{"compound": "Sc2Fe2Ge2C", "space_group": "C2/m", "method": "r²SCAN", "C46 [GPa]": 0.0}
{"compound": "Y4N3F", "space_group": "Cmmm", "method": "r²SCAN", "C11 [GPa]": 263, "C12 [GPa]": 67.0, "C13 [GPa]": 86.6, "C22 [GPa]": 305, "C23 [GPa]": 69.5, "C33 [GPa]": 285}
{"compound": "strontium iridium silicide SrIr6Si4", "space_group": "P-6m2", "method": "r²SCAN", "C11 [GPa]": 392, "C12 [GPa]": 155, "C13 [GPa]": 175, "C33 [GPa]": 368, "C44 [GPa]": 116}
{"compound": "ytterbium magnesium germanide YbMgGe", "space_group": "Pnma", "method": "r²SCAN", "C11 [GPa]": 107, "C12 [GPa]": 28.6, "C13 [GPa]": 25.6, "C22 [GPa]": 113, "C23 [GPa]": 42.2, "C33 [GPa]": 95.1}
{"compound": "Am2O2Br", "space_group": "C2/m", "method": "r²SCAN", "C44 [GPa]": 23.4, "C55 [GPa]": 15.0, "C66 [GPa]": 21.3, "C15 [GPa]": 8.8, "C25 [GPa]": 4.8, "C35 [GPa]": -2.6}
{"compound": "Mg13Ag2 intermetallic", "space_group": "P-1", "method": "r²SCAN", "C11 [GPa]": 68.4, "C12 [GPa]": 33.8, "C13 [GPa]": 30.5, "C22 [GPa]": 85.3, "C23 [GPa]": 15.6, "C33 [GPa]": 81.3}
{"compound": "magnesium rhodium aluminum silicide Mg2Rh4AlSi", "space_group": "P4/mmm", "method": "r²SCAN", "C11 [GPa]": 323, "C12 [GPa]": 126, "C13 [GPa]": 112, "C33 [GPa]": 332, "C44 [GPa]": 95.9, "C66 [GPa]": 113}
{"compound": "SrCaMg4Pt2 intermetallic", "space_group": "Amm2", "method": "r²SCAN", "C44 [GPa]": 28.3, "C55 [GPa]": 21.7, "C66 [GPa]": 28.7}
{"compound": "chromium niobium telluride CrNb2Te4", "space_group": "C2/m", "method": "r²SCAN", "C46 [GPa]": 0.9}
{"compound": "In2AsSe", "space_group": "R-3m", "method": "r²SCAN", "C11 [GPa]": 115, "C12 [GPa]": 41.3, "C13 [GPa]": 44.5, "C33 [GPa]": 112, "C44 [GPa]": 36.1, "C14 [GPa]": 2.5}
{"compound": "K2Cu3(SeO3)4", "space_group": "P-1", "method": "r²SCAN", "C11 [GPa]": 123, "C12 [GPa]": 18.8, "C13 [GPa]": 17.5, "C22 [GPa]": 35.1, "C23 [GPa]": 6.1, "C33 [GPa]": 55.4}
{"compound": "Sr2CuZn2 intermetallic", "space_group": "C2/m", "method": "r²SCAN", "C44 [GPa]": 16.7, "C55 [GPa]": 15.8, "C66 [GPa]": 15.1, "C15 [GPa]": -4.7, "C25 [GPa]": -1.4, "C35 [GPa]": -6.5}
{"compound": "GeTeSe", "space_group": "P1", "method": "r2SCAN+rVV10", "C44 [GPa]": 7.8, "C55 [GPa]": 7.3, "C66 [GPa]": 13.5, "C14 [GPa]": -4.2, "C15 [GPa]": -0.5, "C16 [GPa]": -0.7}
{"compound": "ScPdGa2 intermetallic", "space_group": "Cmcm", "method": "r²SCAN", "C11 [GPa]": 199, "C12 [GPa]": 74.8, "C13 [GPa]": 105, "C22 [GPa]": 202, "C23 [GPa]": 76.5, "C33 [GPa]": 157}
{"compound": "barium palladium zinc antimonide BaPdZnSb2", "space_group": "P4/nmm", "method": "r2SCAN+rVV10", "C11 [GPa]": 99.3, "C12 [GPa]": 49.3, "C13 [GPa]": 52.7, "C33 [GPa]": 91.5, "C44 [GPa]": 39.3, "C66 [GPa]": 30.3}
{"compound": "copper titanium niobium oxide Cu3Ti2Nb2O12", "space_group": "C2/m", "method": "r²SCAN", "C11 [GPa]": 362, "C12 [GPa]": 117, "C13 [GPa]": 192, "C22 [GPa]": 441, "C23 [GPa]": 132, "C33 [GPa]": 375}
{"compound": "C2H12Fe2N2O10P2", "space_group": "P21/c", "method": "r2SCAN+U+rVV10", "C11 [GPa]": 97.9, "C12 [GPa]": 37.3, "C13 [GPa]": 43.5, "C22 [GPa]": 103, "C23 [GPa]": 40.9, "C33 [GPa]": 113}
{"compound": "Y2Te4SO14", "space_group": "P-1", "method": "r²SCAN", "C44 [GPa]": 32.0, "C55 [GPa]": 23.1, "C66 [GPa]": 20.6, "C14 [GPa]": 0.2, "C15 [GPa]": 4.1, "C16 [GPa]": 3.4}
{"compound": "calcium silver antimonide CaAg4Sb2", "space_group": "R-3m", "method": "r²SCAN", "C11 [GPa]": 115, "C12 [GPa]": 54.4, "C13 [GPa]": 33.0, "C33 [GPa]": 79.2, "C44 [GPa]": 10.5, "C14 [GPa]": 14.4}
{"compound": "ScNbNi2Sn2 intermetallic", "space_group": "R3m", "method": "r²SCAN", "C11 [GPa]": 232, "C12 [GPa]": 79.0, "C13 [GPa]": 79.4, "C33 [GPa]": 220, "C44 [GPa]": 82.3, "C14 [GPa]": 6.6}
{"compound": "Co2Fe3P6TeO24", "space_group": "P1", "method": "r2SCAN+U", "C45 [GPa]": -2.3, "C46 [GPa]": 1.5, "C56 [GPa]": 6.1}
{"compound": "C2H3O7PU", "space_group": "P21/c", "method": "r2SCAN+rVV10", "C44 [GPa]": 11.9, "C55 [GPa]": 17.5, "C66 [GPa]": 22.1, "C15 [GPa]": -7.9, "C25 [GPa]": -8.0, "C35 [GPa]": -0.8}
{"compound": "K7(P6O18)(NO3)·H2O", "space_group": "P1", "method": "r²SCAN", "C11 [GPa]": 47.0, "C12 [GPa]": 20.5, "C13 [GPa]": 20.5, "C22 [GPa]": 46.7, "C23 [GPa]": 14.2, "C33 [GPa]": 52.6}
{"compound": "C26H22Bi2Br6S4", "space_group": "P-1", "method": "r2SCAN+rVV10", "C44 [GPa]": 7.4, "C55 [GPa]": 11.9, "C66 [GPa]": 9.9, "C14 [GPa]": 6.0, "C15 [GPa]": 12.5, "C16 [GPa]": 8.0}